{"compound": "ordered WS₀.₂₅Te₁.₇₅", "space_group": "P1", "system": "tungsten-site tantalum (site 1 of 4), 1 in 8", "method": "optB88-vdW", "theoretical maximum bandgap in the neighbourhood of the Fermi energy [eV]": 0.508, "theoretical electronic gap between occupied and empty levels [eV]": 0.000}
{"compound": "ilmenite CdSnO3", "space_group": "R-3", "system": "Ag substituting for Sn, 12.5% Ag", "observed": "undoped CdSnO3 (ilmenite, R-3): band gap 3.07 eV", "method": "HSE06 hybrid DFT", "theoretical maximum bandgap in the neighbourhood of the Fermi energy [eV]": 1.318, "theoretical electronic gap between occupied and empty levels [eV]": 0.000, "M_tot per cell [Bohr magnetons]": 1, "largest atomic spin magnetic moment [Bohr magnetons]": 0.442}